[HSEsol] PtRh2Ru [I-4m2, #119]: density of states within about 0.2 eV of the Fermi energy = 0.905 states/eV per atom, average electron speed at the Fermi level = 5.717 10⁵ m/s
[r2SCAN meta-GGA] Pd3Ti2 [C2/m, #12]: density of states within about 0.2 eV of the Fermi energy = 0.957 states/eV per atom, direction-averaged Drude plasma frequency = 3.321 eV, ρ_0λ averaged over transport directions = 12.79 10⁻¹⁶ Ω m²